DFT results

Q: What does DFT-r2SCAN give for Mg2Pb2SSe3 (space group P4mm) (-1.5% biaxial strain in the (110) plane)?
A: The effective mass of electrons is 0.28 m0.

Q: What does DFT-PBEsol give for AsIn2S6SbSe2 (space group P1) (remark: doubtful)?
A: The harmonic mean of the directional hole effective masses is 1.087 m0.

Q: What does HSEsol give for CoNbSe2 (space group P-4m2) (+1.2% biaxial strain in the (001) plane)?
A: The calculated VBM–CBM gap is 0.00 eV.

Task: estimate the PET-OMat-S (machine-learned potential) result for Hf4ZnIn3 (space group I4/mmm).
Answer: bulk modulus 99 GPa

Task: estimate the DFT-r2SCAN result for Co4MnNi4 (space group I4/mmm).
Answer: net spin moment 1.52 Bohr magnetons per atom

Q: What does DFT-HSE06 give for AsF5Fr2O (space group I4mm)?
A: The effective mass of electrons is 0.56 m0.

Task: estimate the DFT-r2SCAN result for Ru3Ni2Al5 (space group P2/m).
Answer: unit-cell parameter a 6.473 Å, lattice parameter b 3.022 Å, lattice parameter c 6.493 Å, density 7.262 g/cc, average nearest-neighbour interatomic distance 2.507 Å and β (conventional cell) 90.45 °

Task: estimate the GFN1-xTB (tight binding) result for ordered Si0.5Sn0.5 (space group I-4) (-1.6% biaxial strain in the (001) plane).
Answer: average volume per atom 26.4 Å³ per atom

Task: estimate the DFT-HSE06 result for InNa4S8ScY2 (space group C2/m) (+3% biaxial strain in the (100) plane).
Answer: calculated direct gap Eg,dir 2.137 eV and median photon energy hν for optical transitions 6.704 eV

Task: estimate the MACE-MPA-0 (machine-learned potential) result for Si4Ti7 (space group R-3m).
Answer: lowest q = 0 optical phonon frequency ν_opt (minus sign if imaginary) -74.53 1/cm

Q: What does DFT-PBEsol give for InPt2U (space group Fm-3m) (remark: not the ground state)?
A: The density is 16.12 g/cc, the average nearest-neighbour interatomic distance is 2.919 Å, the unit-cell parameter a is 6.740 Å and the ⟨dNN⟩ (Pt site, 8-fold coordination) is 2.919 Å.

Q: What does DFT-r2SCAN give for Ag4Au3Sr2 (space group Fmmm) (-1.5% uniaxial strain along [001])?
A: The unit-cell parameter a is 5.572 Å, the lattice parameter b is 9.785 Å, the lattice parameter c is 14.26 Å, the density is 10.23 g/cc, the average nearest-neighbour interatomic distance is 2.870 Å and the shortest center-to-vertex distance in the Sr coordination polyhedron is 3.236 Å.

Q: What does DFT-r2SCAN give for Al2Cu3Ir2Nb (space group P3m1)?
A: The unit-cell parameter a is 4.155 Å, the lattice parameter c is 7.841 Å, the density is 10.23 g/cc and the average nearest-neighbour interatomic distance is 2.506 Å.

Q: What does PBEsol+D3 give for Li2MgSn (space group F-43m)?
A: The density of states within about 0.2 eV of the Fermi energy is 0.088 states/eV per atom.

Task: estimate the DFT-HSE06 result for FeNiPd2 (space group P4/mmm) (+2% biaxial strain in the (001) plane).
Answer: net spin moment 1.31 Bohr magnetons per atom

Q: What does rVV10 give for C18H12Br4 (space group P-1) (+2.4% biaxial strain in the (001) plane, other dimensions held) (remark: doubtful)?
A: The harmonic mean of the directional hole effective masses is 0.562 m0.

Task: estimate the DFT-r2SCAN result for La2O6SrTi (space group R-3) (on the lattice of SrLa2SnO6).
Answer: effective mass of electrons 2.07 m0

Task: estimate the TM result for CoTa2 (space group I4/mcm) (-2% biaxial strain in the (110) plane).
Answer: calculated VBM–CBM gap 0.00 eV
Experimentally, unstrained CoTa2 (C16, I4/mcm) has a band gap of 0 eV (a metal, no gap).

Q: What does r2SCAN+D3(BJ) give for digallium pentatelluride (space group Cmc2_1)?
A: The average volume per atom is 32.3 Å³ per atom.

Task: estimate the TASK result for C2H12N12O4 (space group C2/c) (at 2 GPa).
Answer: effective mass of electrons 7.46 m0

Task: estimate the r2SCAN+rVV10 result for PtS6SnTi (space group P3m1) (-0.8% biaxial strain in the (0001) plane).
Answer: average volume per atom 20.4 Å³ per atom

Q: What does DFT-PBEsol give for MoCo3SiGe3 (space group P1) (at 2.5 GPa)?
A: The average volume per atom is 12.6 Å³ per atom.

Q: What does PBE0 give for AgCdLiSe4Si (space group I-4)?
A: The calculated VBM–CBM gap is 2.78 eV.

Q: What does DFT-PBEsol give for CoNb5 (space group Cmmm)?
A: The density of states within about 0.2 eV of the Fermi energy is 0.942 states/eV per atom.

Q: What does DFT-HSE06 give for AsBi2Cd6Ti15 (space group Fmmm)?
A: The formation energy from the elements is -0.14 eV atom⁻¹.

Task: estimate the MACE-MPA-0 (machine-learned potential) result for As3RbZn4 (space group P4/mmm) (remark: without LO-TO splitting).
Answer: highest optical phonon frequency at Γ 208 1/cm

Task: estimate the r2SCAN+D3(BJ) result for C9H5N (space group P-1) (at 0.5 GPa).
Answer: lowest q = 0 optical phonon frequency ν_opt (minus sign if imaginary) 30.44 1/cm

Task: estimate the r2SCAN+rVV10 result for vanadium oxydichloride (space group C2/m) (on the lattice of NbOCl2).
Answer: average nearest-neighbour interatomic distance 2.140 Å and ⟨dNN⟩ (V site, 2-fold coordination) 1.915 Å

Q: What does CHGNet 0.3.0 (machine-learned potential) give for Mg3ZnN2O (space group P4/mmm)?
A: The C44 is 18.94 GPa, the Voigt-Reuss-Hill Poisson ratio ν_VRH is 0.343, the longitudinal wave speed cL in a polycrystal is 6.078 km s⁻¹, the transverse wave speed cT in a polycrystalline solid is 2.969 km s⁻¹ and the θD from the mean sound velocity is 442.8 K.

Task: estimate the DFT-PBEsol result for Cs2H6Si (space group Fm-3m).
Answer: effective mass of electrons 0.42 m0

Task: estimate the DFT-r2SCAN result for ordered HgS0.5Se0.5 (space group P3m1).
Answer: formation energy from the elements -0.21 eV atom⁻¹

Q: What does DFT-r2SCAN give for MnO8Sn2Ta (space group Cmmm)?
A: The calculated VBM–CBM gap is 0.00 eV.